Simulation summary

Calculations on an ordered monolayer of the amine C18H39N (R-NH2 → RNH2*, R = octadecyl) on bare Co(0001) (4.76 molecules per nm², 1 per cell) with rev-vdW-DF2 (remark: this kind of calculation missed its lab check; such tilts were far too large) yield a chain tilt angle from the surface normal of 35 °.
With rev-vdW-DF2, we obtain for an ordered monolayer of the alkyne C20H38 (R-C≡CH → RCC* + ½ H2, R = octadecyl) on (111) face of bare copper (3.64 molecules per nm², 1 per cell) (remark: this kind of calculation missed its lab check; such tilts were far too large) a chain tilt angle from the surface normal of 51 °.
With rev-vdW-DF2, we obtain for an ordered monolayer of the thiol C8H18S (R-SH → RS* + ½ H2, R = octyl) on (110) face of bare tungsten (3.54 molecules per nm², 1 per cell) (remark: this kind of calculation missed its lab check; such tilts were far too large) a chain tilt angle from the surface normal of 51 °.
With rev-vdW-DF2, we obtain for an ordered monolayer of the thiol C18H38S (R-SH → RS* + ½ H2, R = octadecyl) on bare Pt(111) (3.75 molecules per nm², 1 per cell) (remark: this kind of calculation missed its lab check; such tilts were far too large) a chain tilt angle from the surface normal of 48 °.
Calculations on an ordered monolayer of the alcohol C4H10O (R-OH → RO* + ½ H2, R = butyl) on (0001) face of bare ruthenium (3.97 molecules per nm², 1 per cell) with rev-vdW-DF2 (remark: this kind of calculation missed its lab check; such tilts were far too large) yield a chain tilt angle from the surface normal of 43 °.
With rev-vdW-DF2, we obtain for an ordered monolayer of the thiol C10H5F17S (R-SH → RS* + ½ H2, R = 1H,1H,2H,2H-perfluorodecyl) on (111) face of bare gold (2.29 molecules per nm², 1 per cell) (remark: this kind of calculation missed its lab check; without the metal adatoms that real thiolates bind; such tilts were far too large; without the herringbone reconstruction) a chain tilt angle from the surface normal of 58 °.
With rev-vdW-DF2, we obtain for an ordered monolayer of the thiol C12H26S (R-SH → RS* + H*, R = dodecyl, H* on a surface anion) on bare monoclinic WO3(001) substrate (1.84 molecules per nm², 1 per cell) (remark: this kind of calculation missed its lab check; such tilts were far too large; protons moved, so the layer isn't quite the equation's product) a chain tilt angle from the surface normal of 70 °.
Calculations on an ordered monolayer of the sulfonic acid C18H38O3S (R-SO3H → RSO3* + H*, R = octadecyl, H* on a surface anion) on bare (0001)-oriented α-Al2O3 substrate (2.56 molecules per nm², 1 per cell) with rev-vdW-DF2 (remark: this kind of calculation missed its lab check; such tilts were far too large) yield a chain tilt angle from the surface normal of 63 °.
With rev-vdW-DF2, we obtain for an ordered monolayer of the thiol C6H5F9S (R-SH → RS* + ½ H2, R = 1H,1H,2H,2H-perfluorohexyl) on (111) face of bare silver (2.78 molecules per nm², 1 per cell) (remark: this kind of calculation missed its lab check; without the metal adatoms that real thiolates bind; such tilts were far too large) a chain tilt angle from the surface normal of 54 °.
With rev-vdW-DF2, we obtain for an ordered monolayer of the thiol C11H24S (R-SH → RS* + ½ H2, R = undecyl) on bare (100) surface of TiN (3.74 molecules per nm², 1 per cell) (remark: this kind of calculation missed its lab check; such tilts were far too large) a chain tilt angle from the surface normal of 53 °.
With rev-vdW-DF2, we obtain for an ordered monolayer of the sulfonic acid C4H10O3S (R-SO3H → RSO3* + H*, R = butyl, H* on a surface anion) on bare monoclinic HfO2(-111) substrate (2.29 molecules per nm², 1 per cell) (remark: this kind of calculation missed its lab check; such tilts were far too large) a chain tilt angle from the surface normal of 77 °.
With rev-vdW-DF2, we obtain for an ordered monolayer of the amine C4H11N (R-NH2 → RNH2*, R = butyl) on bare monoclinic ZrO2(-111) (2.25 molecules per nm², 1 per cell) (remark: this kind of calculation missed its lab check; such tilts were far too large) a chain tilt angle from the surface normal of 74 °.
Calculations on an ordered monolayer of the thiol C4H10S (R-SH → RS* + ½ H2, R = butyl) on (111) face of bare nickel (3.85 molecules per nm², 1 per cell) with rev-vdW-DF2 (remark: this kind of calculation missed its lab check; such tilts were far too large) yield a chain tilt angle from the surface normal of 59 °.
With rev-vdW-DF2, we obtain for an ordered monolayer of the thiol C18H38S (R-SH → RS* + H*, R = octadecyl, H* on a surface anion) on bare rutile TiO2(110) (2.61 molecules per nm², 1 per cell) (remark: this kind of calculation missed its lab check; sensitive to the slab's thickness; such tilts were far too large) a chain tilt angle from the surface normal of 63 °.
Calculations on an ordered monolayer of the aminosilane C22H49NSi (O-H* + R-SiMe2(NMe2) → O-SiMe2R* + HNMe2, R = octadecyl) on β-Si3N4(0001) with 6.0 OH and 6.0 NH per nm² (2 molecules per nm², 1 per cell) with rev-vdW-DF2 (remark: this kind of calculation missed its lab check; such tilts were far too large) yield a chain tilt angle from the surface normal of 68 °.
With rev-vdW-DF2, we obtain for an ordered monolayer of the amine C4H11N (R-NH2 → RNH2*, R = butyl) on bare Mo(110) (4.77 molecules per nm², 1 per cell) (remark: this kind of calculation missed its lab check; such tilts were far too large) a chain tilt angle from the surface normal of 36 °.
Calculations on an ordered monolayer of the carboxylic acid C13H26O2 (R-COOH → RCOO* + ½ H2, R = dodecyl) on (110) face of bare tantalum (4.35 molecules per nm², 1 per cell) with rev-vdW-DF2 (remark: this kind of calculation missed its lab check; such tilts were far too large; a carboxylate has bent over, and binds through its carbon too) yield a chain tilt angle from the surface normal of 34 °.
With rev-vdW-DF2, we obtain for an ordered monolayer of the phosphonic acid C12H11O3P (R-PO(OH)2 → RPO3H* + H*, R = biphenyl-4-yl, H* on a surface anion) on bare (111) surface of Cu2O (3.23 molecules per nm², 1 per cell) (remark: this kind of calculation missed its lab check; such tilts were far too large; a non-stoichiometric surface may be more stable; includes a rearrangement of the surface) a chain tilt angle from the surface normal of 44 °.
Calculations on an ordered monolayer of the aminosilane C22H49NSi (O-H* + R-SiMe2(NMe2) → O-SiMe2R* + HNMe2, R = octadecyl) on 4H-SiC(0001), with one OH on each top Si atom (2.44 molecules per nm², 1 per cell) with rev-vdW-DF2 (remark: this kind of calculation missed its lab check; on the hexagonally stacked one of this polytype's two terraces; such tilts were far too large) yield a chain tilt angle from the surface normal of 63 °.